Computed values

CsMnCrF6 in Imma was studied in r2SCAN+U, where its K0 equals 51 GPa.